Compound; Space group; Functional; Result
famatinite-type In0.75Ga0.25As; #121; DFT (r2SCAN); "elastic constant C33 88.73 GPa; elastic constant C44 42.84 GPa; Poisson's ratio (Hill average) 0.272; Vickers hardness (empirical estimate) 4.910 GPa; longitudinal speed of sound in a polycrystal 4.348 km/s; transverse speed of sound in a polycrystal 2.432 km/s"
PtPd5As; P4/mmm; DFT (PBEsol); "elastic constant C33 263.9 GPa; elastic constant C44 66.58 GPa; Poisson's ratio (Hill average) 0.365; longitudinal speed of sound in a polycrystal 4.685 km/s; transverse speed of sound in a polycrystal 2.159 km/s; elastic Debye temperature 291.6 K"